monoclinic Si₄B₂As₄O₁₇ (Cm)
functional: r²SCAN+rVV10
volume: 12.6 Å^3/atom

ZnPtF6 (R-3)
functional: r²SCAN
net magnetization: 0.00 μB per atom

cubic Pd₃PtIn₄ (Im3̄m)
functional: r²SCAN
net magnetization: 0.00 μB per atom

cubic PaB₁₂ (Fm3̄m), wavelength: 633, thickness: 10
functional: r²SCAN
metric chroma (C*): 6
solar absorptance of a flat surface: 53 %
visible light transmittance of a film 10 nm thick: 42 %
width of the spectral range with hyperbolic behavior: 0.00 eV
reflectivity difference ΔR between polarisations at λ = 633 nm: 0 points